Ga2TeSe (R-3m, No. 166); optB86b-vdW; mean density of states in a window of roughly ±0.2 eV centred on E_F 0.404 states/eV per atom; ⟨v_F⟩ 9.470 10⁵ m/s
Mo3Nb (P4/mmm, No. 123); DFT (LDA); mean density of states in a window of roughly ±0.4 eV centred on E_F 0.542 states/eV per atom
ZrAs2O6F2 (P-3m1, No. 164), at 6 GPa; r2SCAN+D3(BJ); theoretical minimum vertical band gap 4.392 eV
V4Mo3W (Fmmm); DFT-HSE06; mean density of states in a window of roughly ±0.2 eV centred on E_F 0.752 states/eV per atom
Zn2YCa (Fm-3m, No. 225); DFT-HSE06; average volume per atom 23.9 Å³/atom
MoAl5 (Amm2); DFT-HSE06; enthalpy of formation -0.09 eV/atom
SnBa3S4 (Pmm2, No. 25), at 8 GPa; DFT-HSE06; theoretical minimum vertical band gap 1.784 eV
La2N (P-3m1, No. 164); SevenNet-l3i5 (machine-learned potential) (remark: doubtful: it relaxed to a cell whose proportions differ from the given one's by over 8%); enthalpy of formation -0.90 eV/atom
zinc-blende BN, uniaxial strain ∥ [001]: +1.2%; HISS; theoretical bandgap 6.54 eV; vs experimental value: unstrained BN (zincblende, F-43m): band gap = 6.4 eV (300 K)
trirutile-type Ta2MgO6, -1.5% biaxial strain parallel to (001); DFT-r2SCAN; static k value 30.3; vs experimental value: unstrained Ta2MgO6 (P42/mnm): static permittivity = 30.3 (ceramic, microwave frequency)
MgSr5S6 (C2/m, No. 12), uniaxial strain ∥ [010]: +1.2%; DFT-PBEsol (remark: without LO-TO splitting); top zone-centre optical mode 258 1/cm
In4NAs2Bi (R3m, No. 160); DFT-HSE06; average volume per atom 27.0 Å³/atom
InFeZr2 (P4/mmm, No. 123); optB86b-vdW; mean density of states in a window of roughly ±0.2 eV centred on E_F 0.805 states/eV per atom; electron spin polarization in an energy window around E_F 26.22 %; largest local spin magnetic moment μ_spin 1.038 Bohr magnetons
Sc2GeC (P63/mmc); MACE-MPA-0 (machine-learned potential); C44 69.36 GPa; Poisson's ratio (Voigt–Reuss–Hill average) 0.217; polycrystalline longitudinal sound velocity 6.540 km/s; transverse sound velocity v_t of the polycrystalline aggregate 3.931 km/s; Debye characteristic temperature from elastic data 506.3 K
Zn2Hg2Se3Te (Cm, No. 8); DFT-r2SCAN (remark: doubtful: the gap is so narrow that the bands may be inverted); electron effective mass 0.03 m₀
KCsBr2 (Fm-3m, No. 225); WC+SOC (remark: doubtful); harmonic mean of the directional hole effective masses 1.116 m₀